CCSD(T)//ωB97X-D3(BJ) run on gaseous InCl(NH3), name: amminechloroindium (remark: not checked against measurements) finished: vertical ionization potential = 8.73 eV, adiabatic ionisation energy = 8.20 eV, adiabatic electron affinity (anion is a weakly bound complex of fragments) = 0.20 eV, vertical electron detachment energy of the weakly bound anionic fragment complex = 0.66 eV
DFT (r2SCAN) run on amorphous In-Ga-O with In:Ga = 1:2, O atom (neighbours Ga at 1.87 Å (which has 4 O), Ga at 1.88 Å (3 O), In at 2.24 Å (5 O); 3.18 Å from the defect) at an O vacancy (charge +1; the missing O was bonded to 2 In and 1 Ga; nearest metals Ga at 1.9 Å, In at 2.1 Å, In at 2.4 Å, Ga at 3.0 Å and Ga at 3.4 Å) (remark: not checked against measurements; a learned potential made the glass; this form is never the stable one in HSE06) finished: Fermi contact coupling A_iso of ¹⁷O = -34.4 MHz, smallest-magnitude principal component of the oxygen-17 hyperfine interaction = -22.4 MHz, principal ¹⁷O hyperfine coupling constant of intermediate magnitude = -22.7 MHz, ¹⁷O hyperfine principal value (largest in magnitude) = -58.2 MHz
transition-state theory with Eckart tunneling on PBE0-D3(BJ)//ωB97X-D3(BJ) run on the gas-phase protolysis SiBr4 + CH3OH → SiBr3OCH3 + HBr (remark: the same calculation in ωB97M-V missed its lab check on rates) finished: log10 of the high-pressure-limit rate constant (cm³ molecule⁻¹ s⁻¹) at 100 °C = -22.3, log10 of the high-pressure-limit rate constant (cm³ molecule⁻¹ s⁻¹) at 200 °C = -20.6, log10 of the high-pressure-limit rate constant (cm³ molecule⁻¹ s⁻¹) at 300 °C = -19.4, log10 of the high-pressure-limit rate constant (cm³ molecule⁻¹ s⁻¹) at 400 °C = -18.6
r²SCAN + Boltzmann transport with a constant mean free path run on CaNi₁₂B₆ (space group R3̄m), structure optimized with r2SCAN (remark: not checked against measurements) finished: orbital contribution to the transverse MR ratio (3-axis avg., B·λ = 100 T·nm) = 2.4 %, orbital contribution to the transverse MR ratio (3-axis avg., B·λ = 1000 T·nm) = 48 %, orbital contribution to the longitudinal magnetoresistance at Bλ = 100 T nm, averaged over x, y and z = 1.2 %, orbital contribution to the longitudinal magnetoresistance at Bλ = 1000 T nm, averaged over x, y and z = 23 %
scalar-relativistic r²SCAN run on S + Ga system (two neutral atoms in free space), ΔE = E_pair − ΣE_atom, lowest electronic state identified (remark: not checked against measurements) finished: potential energy of interaction with the atoms 0.2 Å apart = 9369.4 eV, potential energy of interaction with the atoms 0.25 Å apart = 5837.3 eV, potential energy of interaction with the atoms 0.3 Å apart = 3773.5 eV, potential energy of interaction with the atoms 0.35 Å apart = 2539.0 eV, potential energy of interaction with the atoms 0.4 Å apart = 1781.6 eV, potential energy of interaction with the atoms 0.45 Å apart = 1299.1 eV
r²SCAN+rVV10 run on initially bare C-type (bixbyite) In₂O₃(111) after 2-for-1 substitution of F for O at 6.8 O sites per square nanometer, periodic surface cell, 1.78 nm² in area (remark: a rebuilt layer, which a real surface needn't reach) finished: valence band maximum of the slab's upper half relative to vacuum = -7.88 eV, lowest unoccupied eigenvalue of the upper half of the slab, aligned to the vacuum level = -5.83 eV
ωB97M-V/SMD//B3LYP-D4 run on Si–H oxidation in SiH(SiH₃)₂–H (Si cluster model) by Cl₂(aq), concerted oxidation with 3 additional explicit waters, etchant concentration 1 mol L⁻¹ (remark: this method missed its lab check) finished: G(reactant complex) − G(separated reactants) at 25 °C = 28.8 kJ mol⁻¹, Gibbs energy of the transition state relative to the separated reactants (Si-O forms, H-Cl forms, Si-H breaks, Cl-Cl breaks and 2 H transfers, 25 °C) = 52.8 kJ/mol, Gibbs energy ΔG of the post-reactive complex relative to the reactants at infinite separation (25 °C) = -291.0 kJ mol⁻¹
HSE06 on r²SCAN geometries run on amorphous In-Ga-Zn-O (In:Ga:Zn = 1:4:1), Ga atom (bonded to 5 O at 1.87 to 2.11 Å), quenched sample no. 2, free of defects (remark: such values missed their lab check; a learned potential made the glass) finished: ⁷¹Ga C_Q = -15.0 MHz
r²SCAN+rVV10//rev-vdW-DF2 run on the reaction Si(CH3)(N(C(CH3)(NCH3))(CH3))* → SiN(C(CH3)(NCH3))(CH3)* + CH3* on Ru(0001) (remark: the same calculation in rev-vdW-DF2 missed its lab check) finished: energy barrier for the surface reaction from the adsorbed initial state = 1.28 eV
r²SCAN with a full core hole run on amorphous InGaZnO₄ quenched at 3 K/ps, O atom (neighbours Ga at 1.83 Å (which has 4 O), Zn at 1.92 Å (4 O), Zn at 1.93 Å (4 O)), pristine structure from quench run 1, 1 eV line broadening, absolute energy scale set by the measured peak of ZnO (remark: not checked against measurements; a learned potential made the glass) finished: O K-edge absorption cross section at the 1st of 2 peaks = 1.20 Mb, oxygen K-edge photoabsorption cross section at peak 2 of 2 = 0.38 Mb
rev-vdW-DF2 run on I_S point defect in suspended monolayer 2H-MoS₂ (remark: a lower bound, as the guest's own compounds aren't counted; not checked against measurements) finished: ΔHf(q = 0), Mo-rich, I referenced to its elemental solid = 1.02 eV, ΔHf(q = 0), S-rich, I referenced to its elemental solid = 2.36 eV
r²SCAN+rVV10 run on one Mg atom on free-standing monolayer 1H-WSe2 with O in place of one Se of the upper face, where it lands from below (remark: this method missed its lab check) finished: height above the mid-plane of the sheet = -4.26 Å
DFT (r2SCAN) run on amorphous In-Ga-O with In:Ga = 1:1, Ga atom (with a share of the trapped electrons; neighbours O at 1.88, 1.91 and 1.95 Å; nearest metal Ga at 2.56 Å; 1.7 Å from the defect) at an O vacancy (charge 0; the missing O was bonded to 1 In and 2 Ga; nearest metals Ga at 1.7 Å, Ga at 1.7 Å, In at 2.5 Å, In at 2.9 Å and Ga at 3.2 Å) (remark: such values missed their lab check; a learned potential made the glass) finished: ⁷¹Ga C_Q = 19.0 MHz, EFG tensor asymmetry = 0.72
transition-state theory on HSE06-D3(BJ)//r²SCAN+rVV10 run on amorphous SiO2 with 4.1 OH per nm², trichloro(cyclopentadienyl)hafnium adsorbed on a full inhibitor layer of (dimethylamino)trimethylsilane (bound by SiMe3(NMe2) + H* → SiC3H9* + C2H7N; 2.8 per nm²), 1.45 nm² cell (remark: not checked against measurements; one patch of a glass that a learned potential made; the slab has a lower form; with estimated vibrations) finished: log10 of the molecular desorption rate constant in s⁻¹ at 150 °C = 11.3, log10 of the molecular desorption rate constant in s⁻¹ at 250 °C = 12.5
hybrid DFT (HSE06) run on Y substitutional at the Se site of freestanding single-layer 1T-PtSe₂ (remark: the same atoms are lower as another defect; such sites, shapes and spins missed their lab check) finished: total spin magnetization for charge state +1 = 0.0 μB, d(Y–Pt) to the nearest neighbour at q = +1 = 2.66 Å, Bader charge on Y (q = +1) = 1.93 e, total spin magnetization for charge state 0 = 1 μB, d(Y–Pt) to the nearest neighbour at q = 0 = 2.62 Å, Bader charge on Y (q = 0) = 1.82 e
transition-state theory with Eckart tunneling on PW6B95-D3(BJ)//ωB97X-D3(BJ) run on the gas-phase protolysis Mo(CH2CHCH2)Cp(CO)2 + HCl → Mo(CH2CHCH2)Cl(CO)2 + CpH (remark: the same calculation in ωB97M-V missed its lab check on rates) finished: log10 of the high-pressure-limit rate constant (cm³ molecule⁻¹ s⁻¹) at 100 °C = -30.3, log10 of the high-pressure-limit rate constant (cm³ molecule⁻¹ s⁻¹) at 200 °C = -26.7, log10 of the high-pressure-limit rate constant (cm³ molecule⁻¹ s⁻¹) at 300 °C = -24.3, log10 of the high-pressure-limit rate constant (cm³ molecule⁻¹ s⁻¹) at 400 °C = -22.6
rev-vdW-DF2//r²SCAN+rVV10 run on adsorbed O₃ on a bare monoclinic HfO₂ (001) surface, coverage 0.95 per nm², reacted: split into O2 (on Hf) and O (on Hf and O), 1 O-O bond opened (remark: the surface is metastable, as it has a lower form; other products may be lower) finished: reactive adsorption energy from the gas (negative if exothermic) = -1.61 eV
DFT (r2SCAN) run on O interstitial in amorphous In-Ga-Zn-O (In:Ga:Zn = 1:3:6), at a site where it rests at charge 0 as a peroxide ion, with O bonded to Ga at 2.25 Å, In at 2.27 Å, and O bonded to Ga at 1.92 Å, Zn at 2.03 Å, Zn at 2.27 Å (remark: a learned potential made the glass; not checked against measurements, and a related check on crystals missed; the RPA puts such levels lower in energy; one site in one model) finished: (0/-2) transition level below the conduction band = 0.69 eV
rev-vdW-DF2 run on cycloocta-1,5-diene adlayer on Ir(211), 1.82 nm² cell, cod: 1,5-cyclooctadiene (remark: not checked against measurements; a forced packing, past saturation) finished: E_ads per adsorbate at 3.8 nm⁻² (average, negative = bound) = -1.48 eV
r²SCAN+rVV10//rev-vdW-DF2 run on reaction Ti(N(CH3)2)4(g) + 3/2 [AlI3]2(g) + 5/2 H2(g) → Al3Ti(s) + 4 CH3NCH2(g) + 9 HI(g) (remark: this method missed its lab check, putting depositions too far uphill) finished: electronic energy change of the reaction, ΔE = 15.73 eV, ΔrG at 200 °C, pi = 1 bar for every gas = 9.26 eV, ΔrG at 300 °C, pi = 1 bar for every gas = 8.12 eV, ΔrG at 400 °C, pi = 1 bar for every gas = 6.98 eV
DFT (r2SCAN) run on amorphous In-Ga-Zn oxide (In:Ga:Zn = 2:1:1), In atom (bonded to 6 O; 2.61 Å from the defect) at interstitial H (charge -1; as a hydroxyl; nearest metals In at 2.6 Å, In at 2.6 Å, Ga at 2.6 Å, In at 3.0 Å and In at 3.1 Å) (remark: such values missed their lab check, which had only other elements; a learned potential made the glass; it may ionize in a larger cell; metals trap two of the electrons, and in HSE06 such forms are almost never as stable as charge +1; includes a lasting rearrangement of the glass) finished: nuclear quadrupole interaction constant C_Q(¹¹⁵In) = 195 MHz, EFG tensor asymmetry = 0.10
r²SCAN ΔSCF on HSE06 geometries run on amorphous HfO2 on amorphous In2O3, O atom (bonded to 2 In at 2.08 to 2.14 Å and 2 Hf at 2.21 to 2.33 Å; 1.0 Å into the amorphous HfO2 from the interface) in a stack (remark: atoms' shifts narrowly missed their lab check; one small model of the interface; includes this model's interface dipole) finished: O 1s binding energy shift relative to the average inside the amorphous In₂O₃ = 0.34 eV
harmonic transition-state theory on optB88-vdW//rev-vdW-DF2 run on the reaction Ta(N(CH3)2)4(NH)* → Ta(N(CH3)2)4* + NH* on N-terminated ε-TaN(10-11) (remark: the same calculation in rev-vdW-DF2 missed its lab check on barriers; no saddle was found on the path) finished: log10 kf(200 °C) in s⁻¹ = 8.1, log10 kf(300 °C) in s⁻¹ = 9.0, log10 kf(400 °C) in s⁻¹ = 9.7, log10(k_rev/s⁻¹) at 300 °C, per site at unit coverages = 5.8
hybrid DFT (HSE06) run on 3C-SiC (space group F-43m), vacancy of C next to interstitial H, in its lowest form at each charge (remark: not checked against measurements) finished: charge-state +1 relaxation volume, Fermi level pinned to the valence band edge = 0.8 Å3, Ω_rel for q = +1 with EF at the conduction-band minimum = 0.4 Å3, biaxial strain coefficient of the defect formation energy ((001) plane, tensile positive), lowest value over all orientations, charge state +1, Fermi energy at the valence-band edge = -111 meV/%, maximum dE_f/dε over defect orientations for biaxial tensile strain in the (001) plane, q = +1, EF at the VBM = 175 meV/%, minimum ∂E_form/∂ε over orientations, uniaxial tension along [110] with lateral relaxation, charge state +1, Fermi level at Ev = -59 meV/%, upper limit over orientations of the formation energy vs. tensile strain slope, uniaxial stress along [110], charge +1, Fermi energy at the valence band edge = 124 meV/%